First-principles data

| crystal | system | theory | remark | result |
|---|---|---|---|---|
| amorphous HfO2 with 6.7 OH per nm² after the reaction O-H* + Ru(C6H6)(chd) → O-Ru(C6H6)(chd·H)* | reaction Ru(C6H6)(chd·H)* + H2 → Ru(chd·H)(H2)* + C6H6 (with the co-reactant's H-H bond parted), 1.19 nm² supercell, gas pressure 10 Pa | transition-state theory on HSE06-D3(BJ)//r2SCAN+rVV10 | not checked against measurements; a lower path may exist; a structure isn't fully relaxed; one patch of a glass that a learned potential made; the saddle may be that of another motion; with estimated vibrations | decadic logarithm of the rate coefficient in s⁻¹ for reaction out of the adsorbed state at 250 °C -2.6 |
| bare ruthenium(0001) | reaction Hf(NMe2)4 → C8H23HfN4* + H* (by C-H scission; Hf(NMe2)4 = tetrakis(dimethylamido)hafnium) at a full inhibitor layer of 1,3-diisopropylimidazol-2-ylidene (bound by IiPr → C9H15N2* + ½ H2; 1.9 per nm²), 1.57 nm² supercell, gas pressure 10 Pa | transition-state theory on optB88-vdW//r2SCAN+rVV10 | not checked against measurements; a product has no bond to the surface, and might desorb; with estimated vibrations | decadic logarithm of the reverse reaction rate constant, k in s⁻¹, at 250 °C 6.7 |
| methylated a-SiO2 slab modeling SiOCH, bearing 2.8 Si-CH3 groups and 1.4 OH groups per nm² | reaction OH* + Si(OH)(OtBu)3 → C12H27O4Si* + H2O (Si(OH)(OtBu)3 = tris(tert-butoxy)(hydroxy)silane) at a full inhibitor layer of (dimethylamino)trimethylsilane (bound by SiMe3(NMe2) + H* → SiC3H9* + C2H7N; 0.7 per nm²), A = 1.45 nm² per cell | r2SCAN+rVV10 | one patch of a glass that a learned potential made; the slab may have a lower form | transition-state Bader charge of the reacting Si atom 3.22 e; transition-state Bader charge of the reacting H atom 0.67 e |
| bare W(110) | reaction Mo(NMe2)4 → Mo(NMe2)3* + NMe2* (Mo(NMe2)4 = tetrakis(dimethylamido)molybdenum) at a full inhibitor layer of butanethiol (bound by BuSH → C4H9S* + ½ H2; 6.1 per nm²), 1.48 nm² cell | optB88-vdW//r2SCAN+rVV10 | not checked against measurements; a surface atom is drawn up, over an unknown barrier; from a constrained structure, not a true saddle | transition-state energy relative to the separated reactants 8.28 eV; energy barrier with respect to the adsorbed state 8.90 eV; transition-state destabilization by the inhibitor (positive if raised), inhibited minus uninhibited surface at their respective best sites 12.45 eV |
| bare Cu(111) | reaction Ta(NtBu)(NMe2)3 → C10H26N4Ta* + H* (by C-H scission; Ta(NtBu)(NMe2)3 = (tert-butylimido)tris(dimethylamido)tantalum) at a full inhibitor layer of aniline (bound by aniline → C6H6N* + ½ H2; 5.4 per nm²), 1.48 nm² cell, gas at 10 Pa | transition-state theory on rev-vdW-DF2//r2SCAN+rVV10 | not checked against measurements; a surface atom is drawn up, over an unknown barrier; from a constrained structure, not a true saddle; the final products' energy is unknown; with estimated vibrations | log10(r_net / s⁻¹) per site at 150 °C, competing reactions neglected -33.9; log10(r_net / s⁻¹) per site at 250 °C, competing reactions neglected -28.4; log10(r_net / s⁻¹) per site at 350 °C, competing reactions neglected -24.6 |
| bare TiN(100) | Mo(CO)6 adsorbed on a full inhibitor layer of pivalic acid (bound by tBuCOOH → C5H9O2* + ½ H2; 3.9 per nm²), less one molecule per cell,, 1.78 nm² cell | r2SCAN+rVV10 | not checked against measurements; its electronic state is in doubt | molecular adsorption energy (negative if bound) -0.42 eV |